Simulation summary

| Compound | Space group | Case | Theory | Remark | Result |
|---|---|---|---|---|---|
| IrCo$_2$Pt (11$\bar{2}$0) | R$\bar{3}$m, No. 166 | 7.9 Å thick | PBEsol | - | surface energy 2.70 J/m² |
| TlSbTeO$_6$ (11$\bar{2}$0) | P312, No. 149 | 10.6 Å thick | HISS | - | calculated smallest valence-to-conduction band gap at the same k-point 3.926 eV |
| NaLi$_2$AgIn$_2$Ga$_2$S$_8$ | C2, No. 5 | - | HSE06 | - | calculated VBM–CBM gap 2.97 eV |
| Hf5PtZn4 | P4/mmm | (101) surface, 6.5 Å film | PBEsol | - | vacuum work function 4.21 eV |
| Ca$_3$YPt$_4$ | I4/mmm, No. 139 | neutral Pt vacancy, 32-site supercell | r2SCAN | doubtful | electronic density of states near the Fermi level (within about 0.4 eV) 0.324 states/eV per atom |
| monoclinic Rb$_2$KYF$_6$ | - | - | r2SCAN-L | - | calculated widest gap in the density of states around E$_F$ 6.701 eV; calculated HOMO-LUMO gap 6.701 eV |
| SnTe (10$\bar{1}$0) | P6$_3$/mmc, No. 194 | 11.2 Å thick | PBEsol | - | electronic density of states near the Fermi level (within about 0.2 eV) 0.190 states/eV per atom |
| SnS$_2$ | Fd$\bar{3}$m, No. 227 | - | PBEsol | - | Hill shear modulus 27.07 GPa; polycrystalline Young's modulus (Hill) 66.62 GPa; elastic constant C$_{11}$ 66.16 GPa; elastic constant C$_{12}$ 28.66 GPa; elastic constant C$_{44}$ 34.63 GPa; Poisson's ratio (Hill) 0.230 |
| SrPo | Fm-3m | (001) surface, 6.8 Å film | HSE06 | - | calculated smallest valence-to-conduction band gap at the same k-point 2.659 eV |
| Mg3La4Co2 | P2/m | neutral Mg vacancy (10-fold site), 36-atom cell | r2SCAN | - | mean radial displacement of the defect's first coordination shell (positive outward) 0.969 Å; maximum host-atom displacement Δr$_{max}$ 1.170 Å |
| Nb5Al | C2/m | Sn substituting for Al, 1 in 4 | optB88-vdW | - | electronic density of states near the Fermi level (within about 0.4 eV) 0.916 states/eV per atom |
| K2TlFeO4 | I-4 | Ni incorporated on the Fe sublattice (NiFe), on 1 of 4 sublattice sites | PBEsol | not the ground state; doubtful: the moment doesn't fit the electron count, so bands are partly filled on this k-mesh | net spin magnetization integrated over the cell 17.9 Bohr magnetons; largest atomic spin magnetic moment 3.703 Bohr magnetons |
| AuCoS$_2$ | R$\bar{3}$m, No. 166 | - | HSE06 | - | calculated VBM–CBM gap 1.33 eV |
| Na3Sr3Sb2Bi | P-62m | - | PET-OMat-S (machine-learned potential) | - | Hill shear modulus 16.90 GPa; polycrystalline Young's modulus (Hill) 42.03 GPa; elastic constant C$_{11}$ 42.95 GPa; elastic constant C$_{12}$ 18.54 GPa; elastic constant C$_{13}$ 16.40 GPa; elastic constant C$_{33}$ 58.95 GPa |
| (100) ErCu2Si2 surface | I4/mmm | 7.8 Å thin film | PBEsol | doubtful | electronic density of states near the Fermi level (within about 0.2 eV) 1.715 states/eV per atom |
| ordered CdS$_{0.2}$Se$_{0.8}$ (100) | I$\bar{4}$m2, No. 119 | 6.4 Å thick | PBEsol | - | surface energy 0.39 J/m² |